Simulation summary

[MACE-MPA-0+D3(BJ) (machine-learned potential)] rhombohedral ordered Sc0.6In0.2Al0.2N (R3m, #160): bulk modulus B0 = 214 GPa